Calculated properties

At the r2SCAN level, an antimony-on-germanium substitution (Sb_Ge) (site 1 of 4) in SnGe₄Si₇ in P1 (substituted fraction x = 1/8) shows a length of lattice vector a of 3.967 Å, a b-axis length of 6.932 Å, a c of 10.55 Å, an average distance from the dopant site to its 4 nearest neighbors of 2.642 Å and a relative variation of the volume per atom of 1.740 %. According to r2SCAN, CdZnSeTe in R3m has a mean atomic volume of 28.7 A^3/atom. According to PBE, B substituting for O in Mn3O4 in I41/amd (1 in 16) (remark: not the ground state) has a substitutional energy of 4.54 eV. At the PBE level, K₆Cl₅Br in C2/m shows an arithmetic mean of the Voigt and Reuss shear moduli of 10.18 GPa and an E_Hill of 25.82 GPa.